a Ge dangling bond (backed by three Si) with added OH near the interface of SiO2 on relaxed Si0.75Ge0.25(001), 0.6 Å into the Si0.75Ge0.25 from interface 2
functional: DFT (r2SCAN)
remark: one site in one model; one charge is only metastable; a lower structure may be missing; the passivant doesn't stay bonded at the defect; the defect moves or rebonds away from this site; its rebonding leaves an atom further out short of a bond; its depth differs with its charge; the same calculation in HSE06 missed its lab check
defect transition level (0/-1) above E_V of Si0.75Ge0.25: 1.40 eV
defect transition level (0/-2) above E_V of Si0.75Ge0.25: 1.04 eV
defect transition level (-1/-2) above E_V of Si0.75Ge0.25: 0.68 eV

added helium atom in amorphous WSi2, in one cell, at the highest saddle of the easiest endless path, with nearby atoms Si 1.68, Si 2.10, W 2.92 Å away
functional: DFT (r2SCAN)
remark: a learned potential made the glass
partial charge on helium from Bader analysis: -0.15 e
approximate partial molar volume of helium (per atom): 13.1 Å³
largest displacement of any host atom (here Si): 0.60 Å

β-phase Ga2O3 (010) facet with a hydroxyl layer of 5.8 terminally bound and 5.8 bridge-bonded OH per nm², N atom (in C8H24N4Ta; bonded to 2 C and Ta; one of 4 alike) of the adsorbed product of the step O-H* + Ta(NMe2)5 → O-Ta(NMe2)4* + HNMe2, θ = 0.73 nm⁻²
functional: HSE06 ΔSCF on r²SCAN+rVV10 geometries
remark: its lab check passed, but had no case like this; the product may have lower forms
N 1s core-level binding energy (CLBE, from the surface's pre-adsorption vacuum level, aligned to one measured peak): 402.25 eV

missing O atom near the interface of an Al2SiO5 film on GaN(0001), 3.3 Å into the amorphous Al2SiO5 from interface 1, the Ga face, (0001), of GaN against Al2SiO5, at a site bonded to 2 Al + 1 Si, Fermi level at the VBM of GaN, against O2 molecules
functional: hybrid DFT (HSE06)
remark: one site in one model; includes a wider rearrangement of the stack; not converged with the cell's size; a lower structure may be missing; not checked against measurements
formation energy, charge state +2: 0.04 eV

AlFI/D0_23-ZrAl3(110) (Al-terminated)
functional: rev-vdW-DF2
remark: this method missed its lab check
formation energy relative to Al(s), HF(g), HI(g) and H2(g): -3.66 eV

the gas-phase ligand exchange SiCl2(CH2CH3)2 + Zn(C2H5)2 → SiCl(CH2CH3)3 + Zn(C2H5)Cl
functional: PBE0-D3(BJ)//ωB97X-D3(BJ)
remark: not checked against measurements
heat of reaction ΔH at 298 K: -68.3 kJ/mol

dissociation of Al(CH3)3* into Al(CH3)2* and CH3* on the Mo(321) surface precovered with CH3 at 7.2 nm⁻², surface cell area 1.11 nm²
functional: RPBE//rev-vdW-DF2
remark: the saddle has no imaginary mode on a rigid slab; the layer rearranges into a higher form than its reference, and a lower one may exist; the search may have missed a lower arrangement of the layer; it binds differently on the clean surface; the clean surface's value is doubtful
TS energy shift, covered minus clean surface, gas-referenced: 3.36 eV

bare TiN(100) + 8.4 O/nm², recoil ejection of Ti from the surface, single MD trajectory, 19.31 eV outward normal recoil of Ti (1 Ti-N, 4 Ti-O surface bonds, depth 0.25 Å below the top atom), cell area 0.71 nm², 0 K
functional: r²SCAN molecular dynamics
maximum restoring force on the Ti atom: 8.30 eV/Å
displacement of Ti along the outward surface normal at the maximum restoring force: 1.43 Å
outgoing angle θ_out measured from the normal as the Ti gets clear of the surface: 7 deg
in-plane E_k of the Ti recoil as it escapes the surface: 0.02 eV
slab kinetic energy at the moment of Ti escape: 2.03 eV
maximum atomic displacement in the slab as the Ti atom clears the surface: 1.10 Å